Simulation summary

According to HSE06, Cl on O's site in amorphous In-Zn oxide (In:Zn = 1:2) (Fermi level at the conduction band minimum, against ½Cl2 and ½O2) (remark: a learned potential made the glass; not checked against measurements) has a standard deviation over sites of the formation energy (charge +1) of 0.41 eV.
At the PBE0-D3(BJ)//ωB97X-D3(BJ) level, the gas-phase dissociative ionization e⁻ + Me2S → CH3SCH2⁺ + H + 2 e⁻ (parent molecule: dimethyl sulfide) (remark: not checked against measurements) shows a thermochemical threshold energy at 0 K of 10.90 eV.
According to HSE06 (partly with r2SCAN force constants) + T-matrix and Boltzmann transport, O on C's site in 4H-SiC (space group P63mc) (4H polytype, hexagonal (h) C site, neutral, O relaxed off the site, 1e20 defects/cm³) (remark: the same calculation in r2SCAN missed its lab check; from a small supercell, whose images affect the defect strongly) has a mean phonon-defect scattering rate from the force-constant change alone (2 THz) of 1.6 ns⁻¹, a mean phonon-defect scattering rate from the force-constant change alone (3 THz) of 17 ns⁻¹, a mean phonon-defect scattering rate from the force-constant change alone (4 THz) of 230 ns⁻¹, a mean phonon-defect scattering rate from the force-constant change alone (6 THz) of 120 ns⁻¹, a mean phonon-defect scattering rate from the force-constant change alone (8 THz) of 100 ns⁻¹ and a mean phonon-defect scattering rate from the force-constant change alone (12 THz) of 99 ns⁻¹.
According to r2SCAN, an O atom (bonded to 1 Ga and 2 Zn; 2.93 Å from the defect) at an O vacancy holding two H (charge +2; as one H on metal and a hydroxyl; the missing O was bonded to 2 Ga and 2 Zn; nearest metals Ga at 1.8 Å, Zn at 2.6 Å, Zn at 2.9 Å, Ga at 3.0 Å and Zn at 3.1 Å) in gallium zinc oxide (amorphous, 1 Ga per 1 Zn) (remark: such values missed their lab check; a learned potential made the glass) has a quadrupole coupling C_Q of ¹⁷O of 5.23 MHz and a field-gradient asymmetry η of 0.26.
According to PBEsol on r2SCAN+rVV10 geometries, a freestanding Hf0.5Zr0.5O2 membrane with (100) faces and 8 cation layers, derived from the tetragonal P42/nmc polymorph (indexed with a = 3.6 Å, b = 3.6 Å, c = 5.2 Å, alternating Hf/Zr layers, coverage of 3 H2O per 37 Å² surface cell on each side) (remark: not checked against measurements; it may have no barrier to the lower form; only metastable) has an energy relative to the bulk monoclinic (P21/c) phase and free H2O at 0 K of 18.7 meV per cation.
According to ωB97M-V/SMD//B3LYP-D4, the third transition state in the aqueous cleavage of the Zr-O bond of ZrF3-OZr(OH)3 (a cluster model of ZrO2) by H2O2 (keeping its O-O bond) (3 further explicit waters, etchant at 1 mol/L, a path on which the metal first binds the new group; at this point: Zr-O forms and H transfer) has a Zr-O Wiberg bond order (bond to the leaving group) of 0.47, an intrinsic atomic orbital charge on the central Zr of 1.89 e, an intrinsic atomic orbital charge on the leaving O of -0.83 e and a Zr-O Wiberg bond order (forming bond) of 0.42.
According to LAK on r2SCAN geometries, a Ga atom (bonded to 4 O at 1.80 to 1.94 Å) in gallium zinc oxide (amorphous, 2 Ga per 1 Zn) (defect-free, melt-quenched sample 2) (remark: such values missed their lab check; a learned potential made the glass) has a quadrupole coupling C_Q of ⁷¹Ga of -27.8 MHz.
At the ωB97M-V//ωB97X-D3(BJ) level, the gas-phase ion-pair formation e⁻ + MePO3H2 → CH3P(O)OH⁺ + OH⁻ + e⁻ (parent molecule: methylphosphonic acid) (remark: not checked against measurements) shows a thermochemical threshold energy at 0 K of 10.88 eV.
At the ωB97X-D3(BJ) level, gaseous Nb(NtBu)Br (name: bromo(tert-butylimido)niobium) shows a Hirshfeld charge on the Nb atom of 0.51 e, a Hirshfeld charge on the tert-butylimido ligand of -0.24 e, a Hirshfeld charge on the Br atom of -0.27 e, a Hirshfeld spin population on the Nb atom of 1.98, a Hirshfeld spin population on the tert-butylimido ligand of -0.04 and a Hirshfeld spin population on the Br atom of 0.06.
According to LDA, monoclinic HfO2 (P21/c) (epitaxially strained to the (011) plane of the polar phase at +3% biaxial strain, in its own lowest-energy orientation) (remark: not checked against measurements) has a calculated band gap of 4.04 eV.
At the r2SCAN+rVV10 level, the band of the Hf-O stretch of O bonded to Hf and Si (mixed with the O-Si stretch of SiH3 bonded to O; one mode per cell) at the reacting site after the step Hf-O-H* + SiH3(NiPr2) → Hf-O-SiH3* + HNiPr2 (earlier: HfCl4 binds at O-H and loses Cl as HCl, then H2O replaces the grafted group's Cl with OH, releasing HCl (three times)) on OH-terminated α-cristobalite SiO2(101) with 4.9 single Si-OH groups per nm² (A_cell = 1.6 nm²) (remark: the product may have lower forms; less sure, as it couples to atoms that were held) shows a share of the named motion in the band of 46 %.
At the r2SCAN+rVV10 level, Al(iPr)3 adsorbed on bare Cu(111) (0.67 intact molecules per nm²) (remark: this method missed its lab check) shows an adsorption energy (negative if bound) of -1.55 eV.
At the LAK on r2SCAN geometries level, an O atom (bonded to 3 In at 2.03 to 2.13 Å) (the 2nd highest in coupling of 3 such) in amorphous In2O3 (defect-free, melt-quenched sample 4) (remark: such values missed their lab check; a learned potential made the glass) shows a quadrupole coupling C_Q of ¹⁷O of 4.54 MHz.
At the rev-vdW-DF2 with spin-orbit coupling level, the AbA BaB AcA CaC stacking configuration of 4-layer WS2 (stacking order: bottom → top, anions: uppercase) (remark: not checked against measurements) shows a valence band maximum relative to the vacuum above (at Γ) of -5.408 eV, a share of the valence band maximum on layer 1 from the bottom of 6 %, a share of the valence band maximum on layer 2 from the bottom of 33 %, a share of the valence band maximum on layer 3 from the bottom of 47 %, a share of the valence band maximum on layer 4 from the bottom of 14 % and a conduction band minimum relative to the vacuum above (at 0.53 of the way from Γ to K) of -4.394 eV.
At the r2SCAN+rVV10 level, the reaction SiH3CH3(g) → SiH2CH3* + H* (dissociative adsorption; SiH2CH3 goes to the Ge atom and H to the Si atom) at neighbouring atoms of two dimers in one row (bare Si and bare Ge) on unpassivated, adsorbate-free Si(001) surface, 2×1 (lateral cell area of 2.36 nm²) (remark: this method missed its lab check on barriers; a state with two lone dangling bonds may have a lower, spin-polarized form) shows an activation barrier (from the adsorbed state) of 0.54 eV, a transition-state energy (relative to the separated reactants) of -0.03 eV and a reverse barrier of 1.92 eV.
According to r2SCAN, an O atom (bonded to 2 Ga and 2 Zn; 3.62 Å from the defect) at interstitial H (charge +1; as a hydroxyl; nearest metals Zn at 2.4 Å, In at 2.7 Å, Zn at 2.9 Å, Ga at 3.0 Å and Zn at 3.0 Å) in amorphous InGaZnO4 (cooled at 3 K/ps) (remark: not checked against measurements; a learned potential made the glass; includes a lasting rearrangement of the glass; without the cell's charged background, about 0.2 eV higher per unit of positive charge; with the core hole its sign may differ) has an initial-state O 1s binding-energy shift (relative to its element's mean in the defect-free film) of 0.64 eV and an initial-state O 1s binding-energy shift (relative to the same atom without the defect) of -0.08 eV.
At the ωB97X-D3(BJ) level, the gas-phase ligand-exchange reaction NbI5 + Zn(C2H5)2 → Nb(C2H5)I4 + Zn(C2H5)I shows a Nb-I distance (reacting bond in the first reactant) of 2.60 Å, a Nb-I Mayer bond order (reacting bond in the first reactant) of 1.27, a Hirshfeld charge on the Nb in the first reactant of 0.46 e, a Zn-C distance (reacting bond in the second reactant) of 1.96 Å, a Zn-C Mayer bond order (reacting bond in the second reactant) of 0.97 and a Hirshfeld charge on the Zn in the second reactant of 0.48 e.
According to scalar-relativistic PBE0, an isolated pair of neutral Li and Rh atoms (lowest electronic state found, head-on collision, by centre-of-mass energy) (remark: not checked against measurements) has a distance of closest approach (at 1000 eV) of 0.3211 Å and a distance of closest approach (at 3000 eV) of 0.1881 Å.
According to r2SCAN, interstitial F in CuAl2 (space group I4/mcm) (θ phase structure, 96-site supercell) has a shortest F-Al distance of 1.77 Å, a coordination number of F of 2, a relaxation volume of 11.6 Å³, a lowest principal value of the elastic dipole tensor of 4.2 eV, a middle principal value of the elastic dipole tensor of 6.1 eV and a highest principal value of the elastic dipole tensor of 14.2 eV.
At the transition-state theory on r2SCAN+rVV10 level, the reaction O-H* + AlMe3 → O-AlMe2* + CH4 (AlMe3 = trimethylaluminium) at a full inhibitor layer of aniline (bound by aniline + OH* → C6H6N* + H2O; 4.5 per nm²), less one molecule per cell, on amorphous Al2O3 with 7.2 OH per nm² (1.11 nm² cell, gas at 10 Pa) (remark: not checked against measurements; one patch of a glass that a learned potential made; the slab has a lower form; with estimated vibrations) shows a log10 of the net rate per site in s⁻¹, ignoring competing reactions (150 °C) of -2.7, a log10 of the net rate per site in s⁻¹, ignoring competing reactions (250 °C) of -2.6 and a log10 of the net rate per site in s⁻¹, ignoring competing reactions (350 °C) of -2.6.
At the HSE06 level, the H interstitial near the interface between HfO2/SiO2 and Si0.75Ge0.25(001) strained to Si (0.7 Å into the amorphous SiO2 from interface 4, the lower (001) face of Si0.75Ge0.25 against SiO2, bonded to 1 O at charge +1, bonded to 1 Si at charge -1) (remark: one site in one model; shallow levels aren't counted; its depth differs with its charge) shows a stable charge with the Fermi level at the VBM of Si0.75Ge0.25 of 1 e and a stable charge with the Fermi level at the CBM of Si0.75Ge0.25 of -1 e.
At the r2SCAN ΔSCF on r2SCAN+rVV10 geometries level, a C atom (bonded to H, N and C, and to 2 W of the surface) of intact adsorbed pyridine on adsorbate-free W(110) (adsorbed at an areal density of 0.88/nm²) (remark: not checked against measurements) shows a core-level C 1s binding-energy shift (relative to C bonded to H, N and C in gaseous pyridine, after adding the adsorbate-free surface's work function) of -1.20 eV, an initial-state part of the C 1s shift (relative to C bonded to H, N and C in gaseous pyridine, after adding the adsorbate-free surface's work function) of 1.92 eV and a final-state (screening) part of the C 1s shift (relative to C bonded to H, N and C in gaseous pyridine, after adding the adsorbate-free surface's work function) of -3.12 eV.
At the HSE06 (relaxed in HSE06) + transition-state theory with r2SCAN prefactors level, oxygen vacancy in amorphous indium–gallium oxide (In:Ga atomic ratio 1:2) (sample #6, 180 atoms) (remark: a learned potential made the glass; not checked against measurements; corrected for the glass's own relaxation) shows a log10 of the defect's diffusivity in cm²/s (at 100 °C, Fermi level at the conduction band minimum, with trapping at charge 0) of -22.2, a log10 of the defect's diffusivity in cm²/s (at 200 °C, Fermi level at the conduction band minimum, with trapping at charge 0) of -17.7, a log10 of the defect's diffusivity in cm²/s (at 300 °C, Fermi level at the conduction band minimum, with trapping at charge 0) of -14.7 and a log10 of the defect's diffusivity in cm²/s (at 400 °C, Fermi level at the conduction band minimum, with trapping at charge 0) of -12.7.
According to ωB97M-V/SMD//B3LYP-D4 with no outer waters, aqueous-phase [IrCl(OH)(H2O)4]+ (geometry: octahedral, multiplicity: 1) has an intrinsic atomic orbital charge on Ir of 1.25 e, an intrinsic atomic orbital charge on the Cl ligand of -0.55 e, an intrinsic atomic orbital charge on the hydroxide ligand of -0.56 e, a mean intrinsic atomic orbital charge per water ligand of 0.22 e and an intrinsic atomic orbital charge on the most positive H of 0.448 e.
At the r2SCAN level, interstitial C next to interstitial N in diamond cubic Si (space group Fd-3m) (charge 0, Cs symmetry, local vibrational mode: the 3rd highest of 6, shared by the defect's N and C) shows a share of the mode's kinetic energy (on the defect's C) of 0.36, a share of the mode's kinetic energy (on the defect's N) of 0.33, a share of the mode's kinetic energy (on a Si 1.77 Å from the defect's N) of 0.15, a share of the mode's kinetic energy (on a Si 1.74 Å from the defect's N) of 0.14 and an angle of the motion from a ⟨100⟩ direction (for the defect's C) of 22 degrees.
At the PBEsol on r2SCAN+rVV10 geometries level, Si-for-Hf substitution at the (010)-plane 180° ferroelectric domain wall in o-phase (Pca2_1) HfO2 (with the tetragonal pattern reversed and the polar layers in register, which is locally Pbca, charge 0, defect at (0, 0, 0) of the non-polar parent's cell, one defect per 53 Å² of wall, wall moving with oxygen staying in its cation tetrahedron) (remark: not checked against measurements) shows a barrier for the wall to step through the defect (easier direction) of 1.260 eV, a barrier for the wall to step through the defect (harder direction) of 1.640 eV, a highest overall climb for the wall to pass the defect (easier direction) of 1.946 eV, a highest overall climb for the wall to pass the defect (harder direction) of 1.947 eV and a barrier for the same area of wall without the defect of 1.937 eV.
According to B3LYP-D4/C-PCM, the cleavage of the Si–C bond in Si(CH2SiH3)2F-CH2SiH3 (model cluster for SiC or SiCO) by aqueous F⁻ (3 added explicit waters, c(etchant) = 1 mol/L, along the associative path) (remark: this method missed its lab check) has a Gibbs energy rise at 25 °C (between the two points that set ωB97M-V's barrier) of 184.7 kJ/mol.
At the ωB97M-V//ωB97X-D3(BJ) level, the gas-phase ion-pair formation e⁻ + IrBr3 → IrBr2⁺ + Br⁻ + e⁻ (remark: not checked against measurements; a ground state's spin is unsure) shows a thermochemical threshold energy at 0 K of 8.35 eV.
According to r2SCAN + Boltzmann transport with a constant mean free path, Bi7Cu4S12 (space group C2/m) (r2SCAN structure, axes b < c < a) (remark: not checked against measurements) has a transverse orbital magnetoresistance Δρ/ρ (averaged over three axes, with field times mean free path at 100 T nm) of 1.5 %, a transverse orbital magnetoresistance Δρ/ρ (averaged over three axes, with field times mean free path at 1000 T nm) of 50 %, a longitudinal orbital magnetoresistance Δρ/ρ (averaged over three axes, with field times mean free path at 100 T nm) of 0.72 % and a longitudinal orbital magnetoresistance Δρ/ρ (averaged over three axes, with field times mean free path at 1000 T nm) of 16 %.
At the r2SCAN+rVV10//rev-vdW-DF2 level, an adlayer of atomic Cl on Al-terminated RuAl(100) (1.07 nm² cell) (remark: not checked against measurements; a forced packing, past saturation) shows a mean formation energy per adsorbate (14.9 per nm², against Cl2(g)) of -1.32 eV.
According to detailed balance with unit sticking on rev-vdW-DF2, SiF4 adsorbed on the (111) facet of CoSi2 with Si as the terminating layer (remark: this method missed its lab check on binding energies) has a log10 of the desorption rate constant in s⁻¹ (200 °C) of 13.2, a log10 of the desorption rate constant in s⁻¹ (300 °C) of 13.4 and a log10 of the desorption rate constant in s⁻¹ (400 °C) of 13.4.
According to r2SCAN, a Zn atom (bonded to 4 O; 3.48 Å from the defect) at interstitial H (charge -1; as H on metal; nearest metals Zn at 1.7 Å, Zn at 1.7 Å, In at 2.6 Å, Zn at 2.8 Å and Zn at 3.0 Å) in amorphous In-Zn oxide (In:Zn = 1:3) (remark: not checked against measurements; a learned potential made the glass; usually not the lowest form at this charge; includes a lasting rearrangement of the glass; without the cell's charged background, about 0.2 eV higher per unit of positive charge; with the core hole its sign may differ) has an initial-state Zn 1s binding-energy shift (relative to its element's mean in the defect-free film) of -0.49 eV and an initial-state Zn 1s binding-energy shift (relative to the same atom without the defect) of 0.01 eV.